Formula; Space group; System; measured; Theory; Result
orthorhombic RuScAs; Ima2; 99Ru Mössbauer spectrum; -; r2SCAN meta-GGA; mean isomer shift against Ru metal -0.53 mm/s
TiVMoPt; F-43m; -; -; r2SCAN meta-GGA; "shear modulus 86.2 GPa; Young's modulus 227 GPa; Poisson ratio 0.32; density 10.9 g/cm³; hydrostatic bulk modulus 206 GPa; universal anisotropy index 0.01"
Ti2Au3Zn; P-3m1; -; -; r2SCAN meta-GGA; "electrons per atom (filled shells, Ti 3d) 3.0; band centre from the Fermi level (filled shells, Ti 3d) -1.92 eV; electrons per atom (filled shells, Au 5d) 9.6; band centre from the Fermi level (filled shells, Au 5d) -5.26 eV; electrons per atom (filled shells, Zn 3d) 10; band centre from the Fermi level (filled shells, Zn 3d) -7.68 eV"
trigonal PuCoNiO6; P-31c; -; -; r²SCAN+U; "effective density of valence states at 300 K 2.4e+20 per cm³; distance to the next valence band of its spin 0.00 eV; distance to the valence top of the other spin 0.47 eV"
tetragonal Rh9V2Ti; P4/mmm; -; -; r2SCAN meta-GGA; "mean Bader basin volume (Ti) 8.9 Å³; mean Bader basin volume (V) 9.1 Å³; mean Bader basin volume (Rh) 15.1 Å³"
BaSrAu3; Cmcm; -; -; r2SCAN meta-GGA; states at the Fermi level 0.41 per eV per atom
monoclinic monobasic potassium phosphate; P21/c; -; KH2PO4 (I-42d): refractive index = 1.51 (at 546.1 nm), electronic permittivity = 2.28 (single crystal, at 500 nm, in the basal plane, square of index near 500 nm, not long-wavelength limit), size of the birefringence = 0.04; r²SCAN shifted to the HSE06 gap; "refractive index at long wavelengths 1.52; electronic permittivity 2.30; refractive index at 589 nm 1.52; birefringence at long wavelengths 0.022; birefringence at 589 nm 0.022; Abbe number 87"
tetragonal TaZr2Si2; P4/mbm; -; -; r2SCAN meta-GGA; bulk modulus 165 GPa